First-principles data

compound; space group; case; method; remark; result
low quartz (O₂Si); -; S_O–Hᵢ center, net spin 1 μB at charge +2 and 0 μB at charge +1, in a metastable form at charge +1; DFT-r2SCAN; "the same atoms are lower as another defect; the pair isn't bound at some charges; one charge would lose its carrier to a band"; "generalised configuration coordinate offset ΔQ between the +2 and +1 charge states 2.62 amu^½ Å; largest shift in atomic position between the relaxed +2 and +1 charge states 0.22 Å"
GaN; -; Ca_Ga–v_Ga center, net spin 1 μB at charge -1 and 2 μB at charge -2, in a metastable form at charge -2; DD-r2SCAN; "one charge is never the lowest (negative U); the pair isn't bound at some charges"; "generalised configuration coordinate offset ΔQ between the -1 and -2 charge states 3.24 amu^½ Å; largest shift in atomic position between the relaxed -1 and -2 charge states 0.32 Å"
monoclinic HfO₂; P2₁/c; La_Hf–Zr_Hf center, net spin 3 μB at charge +2 and 2 μB at charge +1; HISS; -; "generalised configuration coordinate offset ΔQ between the +2 and +1 charge states 3.68 amu^½ Å; largest shift in atomic position between the relaxed +2 and +1 charge states 0.16 Å"
Si; -; Ir_Si, net spin 0 μB at charge +1 and 1 μB at charge 0; DFT-HSE06; -; "generalised configuration coordinate offset ΔQ between the +1 and 0 charge states 2.25 amu^½ Å; largest shift in atomic position between the relaxed +1 and 0 charge states 0.13 Å"
β-N₄Si₃; -; Ti_Si–Hᵢ center, net spin 0 μB at charge +1 and 1 μB at charge 0, in a metastable form at charge 0; DFT-r2SCAN; -; "generalised configuration coordinate offset ΔQ between the +1 and 0 charge states 1.15 amu^½ Å; largest shift in atomic position between the relaxed +1 and 0 charge states 0.12 Å"
rutile O₂Sn; -; Cr_Sn, net spin 2 μB at charge 0 and 3 μB at charge -1; HISS; -; "generalised configuration coordinate offset ΔQ between the 0 and -1 charge states 1.14 amu^½ Å; largest shift in atomic position between the relaxed 0 and -1 charge states 0.10 Å"
ordered Hf₀.₅Zr₀.₅O₂; Pc; Sc_Hf–Hᵢ center, net spin 0 μB at charge 0 and 1 μB at charge -1; HISS; one charge is never the lowest (negative U); "generalised configuration coordinate offset ΔQ between the 0 and -1 charge states 1.72 amu^½ Å; largest shift in atomic position between the relaxed 0 and -1 charge states 0.33 Å"
Zn on Hf's site near the interface of amorphous HfO2 on amorphous InGa3Zn2O8; -; 5.6 Å into the amorphous HfO2 from interface 2, at a site bonded to 7 O; DFT-HSE06; "one site in one model; a metastable level; involves a charge at which the stack's own anions bond to each other; not converged with the cell's size; this method missed its lab check; includes rebonding"; mass-weighted structural difference between the equilibrium geometries in charge states +2 and +1 7.2 amu^½ Å
bixbyite In₂O₃; -; Mg_In–v_O center, on the In site with 6 O neighbours at a mean 2.19 Å, net spin 1 μB at charge +2 and 0 μB at charge +1, in a metastable form at charge +1; HISS; -; "generalised configuration coordinate offset ΔQ between the +2 and +1 charge states 3.25 amu^½ Å; largest shift in atomic position between the relaxed +2 and +1 charge states 0.31 Å"
wurtzite AlN; P63mc; Li on Al's site, net spin 2 μB at charge 0 and 1 μB at charge -1; DFT-r2SCAN; -; "generalised configuration coordinate offset ΔQ between the 0 and -1 charge states 1.01 amu^½ Å; largest shift in atomic position between the relaxed 0 and -1 charge states 0.13 Å"
O₄SiZr; I4₁/amd; P_Si, net spin 0 μB at charge +1 and 1 μB at charge 0; DFT-r2SCAN; one charge is never the lowest (negative U); "generalised configuration coordinate offset ΔQ between the +1 and 0 charge states 0.45 amu^½ Å; largest shift in atomic position between the relaxed +1 and 0 charge states 0.02 Å"
4H-CSi; P6₃mc; O_C–v_C center, on the hexagonal site of C and the quasi-cubic site of C, net spin 0 μB at charge +2 and 1 μB at charge +1; HISS; -; "generalised configuration coordinate offset ΔQ between the +2 and +1 charge states 1.62 amu^½ Å; largest shift in atomic position between the relaxed +2 and +1 charge states 0.21 Å"